CH3CH2I(ads) → CH3CHI(ads) + H(ads) on Mo(110) at a CH2CHCHCH2 precoverage of 1.8 nm⁻², cell cross-section 1.12 nm^2 by rev-vdW-DF2 (remark: this method missed its lab check on clean surfaces' barriers; the layer has a lower arrangement that the search missed; only an estimate, as no saddle converged; a reactant or product has no intact minimum; further bonds break past the saddle) => activation barrier from the adsorbed reactant 0.21 eV
*CF3C(O)O → *CF3CO + *O over Rh(100) by r2SCAN+rVV10//rev-vdW-DF2 (remark: the same calculation in rev-vdW-DF2 missed its lab check) => activation barrier from the adsorbed reactant 0.71 eV
surface step HCOOH* → HCO* + OH* on Ru (10-15) precovered by 1.8 C6H5C2H5 per nm², 1.69 nm² cell, PhEt: ethylbenzene by rev-vdW-DF2 (remark: this method missed its lab check on clean surfaces' barriers; an adsorbed state may be short-lived) => activation barrier from the adsorbed reactant 0.28 eV
*CH3CH2CH2 → *CH3CHCH2 + *H over Pt(111) by r2SCAN+rVV10//rev-vdW-DF2 (remark: the same calculation in rev-vdW-DF2 missed its lab check) => activation barrier from the adsorbed reactant 0.51 eV
SiH2Cl2(ads) → SiHCl2(ads) + H(ads) on Si-terminated CoSi2(111) at a Cp precoverage of 4.0 nm⁻², cell cross-section 1.49 nm^2 by r2SCAN+rVV10//rev-vdW-DF2 (remark: the same calculation in rev-vdW-DF2 missed its lab check on clean surfaces' barriers; the layer has a lower arrangement that the search missed; the layer rearranges into a higher form than its reference, and a lower one may exist) => activation barrier from the adsorbed reactant 1.11 eV, energy of the transition state relative to the gas-phase reactant 0.67 eV
reaction Ir(C2H4)2(Cp)* → Ir(cyclo[CCHCHCHCH])(C2H4)2* + H* on Ir(211) by rev-vdW-DF2 (remark: this method missed its lab check; an adsorbate's ring lies on the surface, and has nearly left its metal; the barrier may be far too high, as the path may not begin at the reactant's lowest pose; it probably has a faster way to split) => activation barrier from the adsorbed reactant 1.10 eV
the reaction SiHCl3* → SiHCl2* + Cl* on Ni/Si-terminated NiSi(111) precovered with 8.6 CO per nm², 1.16 nm² cell by rev-vdW-DF2 (remark: this method missed its lab check on clean surfaces' barriers; the surface itself rearranges; the barrier may be too high, as the path starts above the reactants' lowest state; the layer rearranges into a higher form than its reference, and a lower one may exist; further bonds break past the saddle) => activation barrier from the adsorbed reactant 2.41 eV
reaction Hf(N(CH3)2)2(NH3)(Cp)* → Hf(N(CH3)2)2(Cp)* + NH3* on Hf/N-terminated HfN(100) by optB88-vdW//rev-vdW-DF2 (remark: the same calculation in rev-vdW-DF2 missed its lab check) => activation barrier from the adsorbed reactant 0.25 eV
the reaction CH3CH(CH3)NC(CH3)N* → CH3CH(CH3)NCCH3* + N* on Al/Cu-terminated θ-CuAl2(101) by r2SCAN+rVV10//rev-vdW-DF2 (remark: the same calculation in rev-vdW-DF2 missed its lab check; the surface itself rearranges) => activation barrier from the adsorbed reactant 1.23 eV
reaction Zr(CH3)Cp2* → Zr(CH3)(Cp)* + (Cp)* on Al-terminated D023-ZrAl3(110) by r2SCAN+rVV10//rev-vdW-DF2 (remark: the same calculation in rev-vdW-DF2 missed its lab check; the barrier may be far too high, as the path may not begin at the reactant's lowest pose) => activation barrier from the adsorbed reactant 0.82 eV